DFT results

| Formula | System | Functional | Remark | Result |
|---|---|---|---|---|
| Ge diffusion along the Σ11 [1-10] symmetric tilt boundary with a (113) boundary plane in fcc Cu | - | r2SCAN | this method missed its lab check | energy of the substitutional Ge above the most stable state of Ge there 0.00 eV; energy of the pair of substitutional Ge and a vacancy on Cu sites above the most stable state of Ge there 0.80 eV |
| Ge diffusion along the coincidence interface of Rh(111) with O-terminated α-quartz SiO2(0001) | matched at 13:4 surface cells, rotated by 13.9°, SiO2 strained by -1.5% and -1.5% | PBEsol | the same calculation in r2SCAN missed its lab check; an idealized interface | energy of the substitutional Ge above the most stable state of Ge there 0.00 eV; energy of the pair of substitutional Ge and a vacancy on Rh sites above the most stable state of Ge there 0.20 eV |